Computed values

crystal; space group; case; theory; result
tetragonal Bi₂O₂Se; I4/mmm, no. 139; (100) surface, t_film = 5.9 Å; PBE; "⟨dNN⟩ 2.417 Å; film thickness measured between the outermost atomic centers 4.207 Å; minimum distance between any two atoms 2.135 Å"
cubic LiMgPtSn; F4̄3m, no. 216; (110) surface, t_film = 4.5 Å; PBEsol; "⟨dNN⟩ 2.679 Å; film thickness measured between the outermost atomic centers 2.652 Å; minimum distance between any two atoms 2.634 Å"
tetragonal Co₂Si₂Zr; I4/mmm, no. 139; (100) surface, t_film = 5.6 Å; PBEsol; "⟨dNN⟩ 2.322 Å; film thickness measured between the outermost atomic centers 3.989 Å; minimum distance between any two atoms 2.170 Å"
tetragonal C₂NbTa; P4/mmm, no. 123; (110) surface, t_film = 4.4 Å; PBEsol; "⟨dNN⟩ 2.131 Å; film thickness measured between the outermost atomic centers 2.268 Å; minimum distance between any two atoms 2.114 Å"
MgZn4SSe4; R3m; (11-20) surface, 8.1 Å film; PBE; "⟨dNN⟩ 2.406 Å; film thickness measured between the outermost atomic centers 6.812 Å; minimum distance between any two atoms 2.281 Å"
YAlN2; P3m1; (11-20) surface, 3.5 Å film; PBEsol; "⟨dNN⟩ 1.890 Å; film thickness measured between the outermost atomic centers 1.987 Å; minimum distance between any two atoms 1.810 Å"
monoclinic AlInN₄ScY; Cm, no. 8; (010) surface, t_film = 5.3 Å; PBE; "⟨dNN⟩ 1.981 Å; film thickness measured between the outermost atomic centers 3.759 Å; minimum distance between any two atoms 1.835 Å"
orthorhombic HfNTi; Pmn2₁, no. 31; (100) surface, t_film = 4.7 Å; PBE; "⟨dNN⟩ 2.025 Å; film thickness measured between the outermost atomic centers 3.099 Å; minimum distance between any two atoms 1.936 Å"
GeSiN2O; Cm; (010) surface, 7.5 Å film; PBE; "⟨dNN⟩ 1.708 Å; film thickness measured between the outermost atomic centers 7.245 Å; minimum distance between any two atoms 1.635 Å"
Pb3S2Se; Immm; (010) surface, 9.0 Å film; PBEsol; "⟨dNN⟩ 2.890 Å; film thickness measured between the outermost atomic centers 5.988 Å; minimum distance between any two atoms 2.840 Å"
orthorhombic SiTi; Cmmm, no. 65; (100) surface, t_film = 3.6 Å; PBEsol; "⟨dNN⟩ 2.661 Å; film thickness measured between the outermost atomic centers 2.006 Å; minimum distance between any two atoms 2.661 Å"
tetragonal ClFe₂P; P4mm, no. 99; atomically thin sheet, N = 3 layers; rev-vdW-DF2; "⟨dNN⟩ 2.317 Å; thickness between the outermost atoms 14.61 Å; average interlayer spacing 5.696 Å"
tetragonal BiO₄V; P4/nbm, no. 125; (100) surface, t_film = 8.4 Å; PBEsol; "⟨dNN⟩ 1.828 Å; film thickness measured between the outermost atomic centers 7.391 Å; minimum distance between any two atoms 1.668 Å"
tetragonal AsFeNa; P4/nmm, no. 129; (100) surface, t_film = 5.9 Å; PBE; "⟨dNN⟩ 2.568 Å; film thickness measured between the outermost atomic centers 4.710 Å; minimum distance between any two atoms 2.312 Å"
monoclinic MoS₂Te₂W; Cm, no. 8; atomically thin sheet, 1-layer; r²SCAN+D3(BJ); "⟨dNN⟩ 2.513 Å; thickness between the outermost atoms 3.369 Å; a-axis length 3.350 Å; b 5.805 Å"
Ge2SbAuTe5; P3m1; (11-20) surface, 6.5 Å film; PBE; "⟨dNN⟩ 2.729 Å; film thickness measured between the outermost atomic centers 4.370 Å; minimum distance between any two atoms 2.617 Å"